Computed values

| Crystal | Space group | Case | Method | Result |
|---|---|---|---|---|
| BiLa3O7 | Cmcm | neutral vacancy on the Bi sublattice (V_Bi) | DFT-r2SCAN | change in total cell magnetization due to one vacancy 1 Bohr magnetons |
| zinc-blende MgSe | F-43m | - | r²SCAN+rVV10 | smallest vertical gap to the next band up among states near the conduction band edge 4.31 eV; smallest principal value of the conduction-band effective mass tensor 0.22 m₀; maximum directional electron effective mass 0.22 m₀; abs(Ec↑ − Ec↓) 0.00 eV; energy of the next band above the CBM at the same k-point, relative to the CBM 4.47 eV; minimum energy spacing between the highest and second-highest valence bands near the band edge 0.00 eV |